Calculated properties

SnGeTe2 in Cmcm by mBEEF (remark: doubtful: it includes the strain energy of another functional's geometry) => energy of mixing from GeTe and SnTe in the I4/mmm structure 15.48 meV/atom
Sn3GeTe4 in Amm2 by revTPSS (remark: doubtful: it includes the strain energy of another functional's geometry) => energy of mixing from GeTe and SnTe in the I4/mmm structure 9.537 meV/atom